First-principles data

At the PBEsol level, Sb substituting for V (12-fold site) in V5S4 (I4/m) (1 in 15) shows a density of states N(E) averaged over approximately E_F ± 0.4 eV of 0.726 states/eV per atom.
At the HSE12 level, the MgZnO₂ (100) surface (#51) (t_film = 6.4 Å) (remark: doubtful: it includes the strain energy of another functional's geometry) shows a surface energy γ of 0.87 J/m².
At the PBEsol level, the RbCo₃O₆ (010) surface (#12) (t_film = 4.2 Å) shows a magnetic moment of 0.61 Bohr magnetons per atom.
At the PBEsol+DMFT level, a free-standing 2D crystal of VSb₃Se₈ (#166) (1-layer-thick film) shows a largest lasting magnetic moment of any d shell in the paramagnetic regime of 1.666 μ_B and a largest instantaneous d-shell moment m_inst of 2.322 μ_B.
According to r2SCAN, the LaRh₂P₂ (100) surface (#129) (t_film = 8.3 Å) has a work function φ of 3.90 eV.
According to HSE06, ScRhCuAl (#216) has a calculated band-gap energy of 0.00 eV.
At the r²SCAN+SOC level, the NbRu₃ (100) surface (#139) (t_film = 5.8 Å) shows a density of states N(E) averaged over approximately E_F ± 0.2 eV of 1.303 states/eV per atom.
At the rev-vdW-DF2 level, LiAuP₂ (#9) shows a calculated energy separation between the highest filled and lowest empty states of 0.145 eV.
At the MS-B86bl level, a W-for-Sc substitution (W_Sc) (14-fold site) in Sc₄PtCu₂Ga (#166) (substituted fraction x = 1/16) shows a density of states N(E) averaged over approximately E_F ± 0.4 eV of 0.639 states/eV per atom.
According to PET-MAD-S 1.6 (machine-learned potential), Fr₄OCl₂ (#139) has a softest optical mode frequency at q = 0 (negative if unstable) of -29.83 cm⁻¹.
According to PBEsol, a Pt-for-Fe substitution (Pt_Fe) (14-fold site) in VFe₄Al₃ (#123) (substituted fraction x = 1/16) (remark: doubtful) has a net spin magnetization integrated over the cell of 4.326 μ_B.
According to r2SCAN, MgHgSe₂ (#15) (remark: doubtful) has a m_e* of 0.45 m0.
According to r2SCAN, SrPdCuAsSb (#129) has an E_f of -0.70 eV/atom.
According to HSE06, CsBeBr₃ (#12) has a cell parameter a of 12.22 Å, a b lattice parameter of 9.566 Å and a unit-cell parameter c of 6.085 Å.
According to PBEsol, La₆CuSe₅ (#12) has an E_f of -1.68 eV/atom.
At the HSE06 level, the VRh₃Ga₂ (110) surface (#123) (t_film = 4.0 Å) shows a density of states N(E) averaged over approximately E_F ± 0.2 eV of 0.711 states/eV per atom.